Calculated properties

compound, symmetry, case, method, remark, result
λ-Ta2O5, -, He interstitial, DFT-r2SCAN, in a cell of 28 atoms, single-atom helium binding energy in the host -0.79 eV; excess volume of the cell with one added He atom over the pristine cell 1.1 Å3
δ-Ni2Al3, -, He interstitial, DFT-r2SCAN, in a cell of 15 atoms, single-atom helium binding energy in the host -1.69 eV; excess volume of the cell with one added He atom over the pristine cell 3.6 Å3
Hf6Ti2N9, No. 71, He interstitial, DFT-r2SCAN, -, single-atom helium binding energy in the host -0.77 eV; excess volume of the cell with one added He atom over the pristine cell 1.4 Å3; change in the cell's net magnetic moment due to a single helium interstitial 0.00 μB
KHf8C2N8, No. 10, He interstitial, DFT-r2SCAN, in a cell of 38 atoms, single-atom helium binding energy in the host -0.07 eV; excess volume of the cell with one added He atom over the pristine cell 1.4 Å3
NaZrTi4NbSi10As2, No. 25, He interstitial, DFT-r2SCAN, -, single-atom helium binding energy in the host -0.47 eV; excess volume of the cell with one added He atom over the pristine cell -6.2 Å3; change in the cell's net magnetic moment due to a single helium interstitial 0.00 μB
GaZr3N2, No. 194, He interstitial, DFT-r2SCAN, -, single-atom helium binding energy in the host -1.83 eV; excess volume of the cell with one added He atom over the pristine cell 5.4 Å3; change in the cell's net magnetic moment due to a single helium interstitial 0.00 μB
NaZr8TaC8Bi2, No. 156, He interstitial, DFT-r2SCAN, -, single-atom helium binding energy in the host -0.76 eV; excess volume of the cell with one added He atom over the pristine cell 3.3 Å3; change in the cell's net magnetic moment due to a single helium interstitial 0.00 μB
KNa3GeNb2TeO12, No. 12, He interstitial, DFT-r2SCAN, -, single-atom helium binding energy in the host -0.14 eV; excess volume of the cell with one added He atom over the pristine cell 0.6 Å3; change in the cell's net magnetic moment due to a single helium interstitial 0.00 μB
BaHf6N9, No. 2, He interstitial, DFT-r2SCAN, -, single-atom helium binding energy in the host -0.27 eV; excess volume of the cell with one added He atom over the pristine cell 3.2 Å3; change in the cell's net magnetic moment due to a single helium interstitial 0.00 μB
Sc6Co16Si7, No. 225, He interstitial, DFT-r2SCAN, -, single-atom helium binding energy in the host -1.25 eV; excess volume of the cell with one added He atom over the pristine cell 1.7 Å3; change in the cell's net magnetic moment due to a single helium interstitial 0.00 μB
Y5Ni10Ir2, Imm2, interstitial He, DFT-r2SCAN, in a cell of 17 atoms, single-atom helium binding energy in the host -0.86 eV; excess volume of the cell with one added He atom over the pristine cell 2.5 Å3
TiSi2O6, No. 5, He interstitial, DFT-r2SCAN, -, single-atom helium binding energy in the host -0.33 eV; excess volume of the cell with one added He atom over the pristine cell 9.0 Å3; change in the cell's net magnetic moment due to a single helium interstitial 0.00 μB
Lu6Pt7Cu, No. 148, He interstitial, MS2, in a cell of 14 atoms, single-atom helium binding energy in the host -1.92 eV; excess volume of the cell with one added He atom over the pristine cell 7.2 Å3
Lu2ReRu3, No. 194, He interstitial, DFT-r2SCAN, in a cell of 12 atoms, single-atom helium binding energy in the host -3.11 eV; excess volume of the cell with one added He atom over the pristine cell 5.6 Å3
Si2ON2, No. 41, He interstitial, DFT-r2SCAN, -, single-atom helium binding energy in the host -0.83 eV; excess volume of the cell with one added He atom over the pristine cell 3.0 Å3; change in the cell's net magnetic moment due to a single helium interstitial 0.00 μB
GaAsO4, I41md, interstitial He, DFT-r2SCAN, -, single-atom helium binding energy in the host -2.17 eV; excess volume of the cell with one added He atom over the pristine cell 5.9 Å3; change in the cell's net magnetic moment due to a single helium interstitial 0.00 μB
Y2Hf3N6, No. 12, He interstitial, DFT-r2SCAN, -, single-atom helium binding energy in the host -0.50 eV; excess volume of the cell with one added He atom over the pristine cell 1.5 Å3; change in the cell's net magnetic moment due to a single helium interstitial 0.00 μB
Pa3P4, No. 220, He interstitial, DFT-r2SCAN, -, single-atom helium binding energy in the host -2.52 eV; excess volume of the cell with one added He atom over the pristine cell 5.0 Å3; change in the cell's net magnetic moment due to a single helium interstitial 0.00 μB
FePtP6, No. 13, He interstitial, DFT-r2SCAN, in a cell of 32 atoms, single-atom helium binding energy in the host -1.37 eV; excess volume of the cell with one added He atom over the pristine cell 4.3 Å3
HfTa2O7, Cm, interstitial He, DFT-r2SCAN, -, single-atom helium binding energy in the host -0.09 eV; excess volume of the cell with one added He atom over the pristine cell 0.4 Å3; change in the cell's net magnetic moment due to a single helium interstitial 0.00 μB
Sc6WN8, No. 225, He interstitial, DFT-r2SCAN, in a cell of 15 atoms, single-atom helium binding energy in the host -0.60 eV; excess volume of the cell with one added He atom over the pristine cell 1.9 Å3
Ni2Nb9S6, No. 189, He interstitial, r²SCAN+rVV10, -, single-atom helium binding energy in the host 0.03 eV; excess volume of the cell with one added He atom over the pristine cell 0.5 Å3; change in the cell's net magnetic moment due to a single helium interstitial 0.00 μB
Sr3Pd4H12, P4/mmm, interstitial He, DFT-r2SCAN, -, single-atom helium binding energy in the host -0.17 eV; excess volume of the cell with one added He atom over the pristine cell 1.4 Å3; change in the cell's net magnetic moment due to a single helium interstitial 0.00 μB
Ni2PdGa3, No. 65, He interstitial, DFT-r2SCAN, in a cell of 18 atoms, single-atom helium binding energy in the host -0.89 eV; excess volume of the cell with one added He atom over the pristine cell 2.0 Å3